| compound | case | theory | remark | result |
|---|---|---|---|---|
| GaN(10-10), with one F on each top Ga and one H on each top N | surface N atom (bonded to H and 3 Ga; donating an H bond to F; 1.6 Å below the surface's top heavy atom; one of 6 alike) | HSE06 ΔSCF on r²SCAN+rVV10 geometries | its lab check passed, but had no case like this | nitrogen 1s ionisation energy referred to the vacuum level and calibrated against one measured line 404.87 eV; N 1s CLS relative to the substrate component 0.99 eV |
| β-Si3N4(0001) with 6.0 NH2 and 6.0 NH per nm² | surface N atom (bonded to 2 Si, and to Zr of the adsorbate; 1.4 Å below the adsorbate-free surface's top heavy atom) beside the adsorbed product of the step N-H* + ZrCl4 → N-ZrCl3* + HCl, coverage 0.67 per nm² | r²SCAN ΔSCF on r²SCAN+rVV10 geometries | its lab check passed, but had no case like this; the product may have lower forms | BE(N 1s) relative to E_vac of the surface prior to adsorption (single-line experimental calibration) 399.91 eV; N 1s CLS relative to the substrate component -0.51 eV; N 1s initial-state shift vs. the substrate line -0.25 eV; final-state component of the N 1s CLS (referenced to the substrate line) -0.26 eV |
| amorphous SiO2 surface at a coverage of 4.1 OH per nm² | N atom (in C6H16N, which has no bond to the surface; bonded to H and 3 C; donating an H bond to O) of reacted NEt3 (turned into C6H16N (with H from the slab, with no bond to the surface)), surface coverage 0.69 nm⁻² | PBEsol ΔSCF on r²SCAN+rVV10 geometries | its lab check passed, but had no case like this; one small patch, and a learned potential made the glass; the surface is metastable, as it has a lower form; other products may be lower | BE(N 1s) relative to E_vac of the surface prior to adsorption (single-line experimental calibration) 406.97 eV |
| bare Mo(110) | N atom (bonded to 2 H and C, and to Mo of the surface) of intact adsorbed aniline, coverage 0.89 per nm² | RPBE ΔSCF on r²SCAN+rVV10 geometries | its lab check passed, but had no case like this | N 1s binding energy (referenced to the Fermi level, calibrated to one measured line) 400.48 eV |
| nitrided SiO2 film on a 4H-SiC(11-20) substrate | N atom (bonded to 3 Si at 1.76 to 1.78 Å; 1.8 Å from the defect's centre; 0.9 Å into the 4H-SiC from the interface) at a Si dangling bond (backed by two C and one N) (charge 0; spin moment 1 μB; 0.7 Å into the 4H-SiC from the interface) in a stack | HSE06 ΔSCF | atoms' shifts narrowly missed their lab check; one small model of the interface; the mean of any spin-split line | N 1s core-electron binding energy (CEBE) from the 4H-SiC VBM, with one-line calibration to experiment 395.94 eV |
| Si(100)-(2×1), with one OH and one H on each dimer, and every OH on the same side of the row | N atom (in C6H19N3Sn; bonded to H, 2 C and Sn; donating an H bond to O) of reacted Sn(NMe2)4 (split into C6H19N3Sn (with H from the slab, on Si) and C2H6N (on Si)), coverage 0.85 per nm² | r²SCAN ΔSCF on r²SCAN+rVV10 geometries | its lab check passed, but had no case like this; other products may be lower | BE(N 1s) relative to E_vac of the surface prior to adsorption (single-line experimental calibration) 404.32 eV |
| amorphous Al2O3 surface at a coverage of 7.2 OH per nm² | N atom (bonded to 2 C and Si) of intact adsorbed SiH2(NMe2)2, surface coverage 0.90 nm⁻² | PBEsol ΔSCF on r²SCAN+rVV10 geometries | its lab check passed, but had no case like this; one small patch, and a learned potential made the glass; the surface is metastable, as it has a lower form | BE(N 1s) relative to E_vac of the surface prior to adsorption (single-line experimental calibration) 404.44 eV |
| bare (0001)-oriented ruthenium surface | N atom (bonded to 2 H and N, and to Ru of the surface; one of 2 alike) of intact adsorbed N2H4, surface coverage 0.99 nm⁻² | r²SCAN ΔSCF on r²SCAN+rVV10 geometries | - | N 1s binding energy (referenced to the Fermi level, calibrated to one measured line) 401.05 eV |
| Ir(111), with a quarter layer of O in fcc hollows (2×2) | N atom (in N2; bonded to N) of reacted N2O (split into N2 (on Ir) and O (on Ir)), coverage 0.98 per nm² | PBEsol ΔSCF on r²SCAN+rVV10 geometries | other products may be lower | N 1s binding energy (referenced to the Fermi level, calibrated to one measured line) 398.99 eV |
| AlN(10-10) slab with each top Al terminated by a single NH2 and each top N by a single H | surface N atom (bonded to 3 Al, and to Al of the adsorbate; 1.6 Å below the adsorbate-free surface's top heavy atom) beside the adsorbed product of the step N-H* + N-AlMe2* → (N)2AlMe* + CH4 (earlier: AlMe3 monomer binds at N-H and loses Me as CH4), surface coverage 1.08 nm⁻² | HSE06 ΔSCF on r²SCAN+rVV10 geometries | its lab check passed, but had no case like this; the product may have lower forms | BE(N 1s) relative to E_vac of the surface prior to adsorption (single-line experimental calibration) 401.06 eV; N 1s CLS relative to the substrate component 0.12 eV |
| bare m-HfO2(-111) surface | N atom (in C6H18HfN3; bonded to 2 C and Hf) of the adsorbed product of the step Hf(NMe2)4 → Hf(NMe2)3* + NMe2*, surface coverage 0.76 nm⁻² | r²SCAN ΔSCF on r²SCAN+rVV10 geometries | its lab check passed, but had no case like this; the product may have lower forms | BE(N 1s) relative to E_vac of the surface prior to adsorption (single-line experimental calibration) 402.97 eV |
| clean (100) surface of TiN | surface N atom (bonded to 5 Ti, and to Co of the adsorbate; 0.1 Å below the adsorbate-free surface's top heavy atom) beside intact adsorbed CoCp(CO)2, surface coverage 0.86 nm⁻² | RPBE ΔSCF on r²SCAN+rVV10 geometries | its lab check passed, but had no case like this; partly dissociated, with a bond stretched by over 18% | N 1s binding energy (referenced to the Fermi level, calibrated to one measured line) 397.34 eV; N 1s CLS relative to the substrate component 0.13 eV |